DFT results

formula & space group & system & theory & result \\
\hline
TlK2RbCl4 & #10 & - & vdW-DF-cx & volume 32.9 Å^3/atom \\
Sn2Cu & #225 & - & LDA & calculated electronic band gap 0.00 eV \\
Ta2TiN & #129 & - & r2SCAN & average DOS within approximately ±0.2 eV of the Fermi level 0.553 states/eV per atom \\
WTa2SiC4 & #156 & +1.6% (0001) biaxial strain & OFR2 & volume 13.1 Å^3/atom \\